PBE+D3(BJ) predicts that GaBNAs (space group P-6m2, No. 187) has an elastic stiffness coefficient c13 of 3.80 GPa, an elastic stiffness coefficient c33 of 32.68 GPa, an elastic stiffness coefficient c44 of 6.63 GPa and a Poisson's ratio from the Hill-averaged bulk and shear moduli of 0.260.
DFT-PBEsol gives TaCr4C5 (space group R-3m) a density of 8.522 g/cm^3, an average nearest-neighbor distance of 2.035 Å, an a-axis length of 2.941 Å, a c of 35.05 Å and an average of the 6 shortest interatomic distances from the Ta site of 2.168 Å.
DFT-HSE06 predicts that a 2D form of WSeTe has a theoretical energy gap of 1.9 eV.
DFT-PBE gives LiLaPbP2 (space group Pmmm, No. 47) (ε_[100] = +1.5%, uniaxial) a longest La–neighbour distance in the first coordination sphere of 3.144 Å and a strain averaged over the two transverse directions of -0.248 %.
DFT (LDA) gives SnMgO2 (space group P4mm, No. 99) (at 4 GPa) a V/N of 15 A^3/atom.
DFT-PBEsol gives ScGa2AlO6 (space group P4/mmm, No. 123) (at 9 GPa) a N(E) within ~0.2 eV of EF of 0.548 states/eV per atom.
DFT-PBE gives ordered Al0.75In0.25 (space group Pm-3m, No. 221) a theoretical energy gap of 0.0 eV.
PBE+D3(BJ) gives InGa5N6 (space group R3) (+1.6% biaxial strain in the (11-20) plane) a theoretical lowest direct bandgap of 1.044 eV.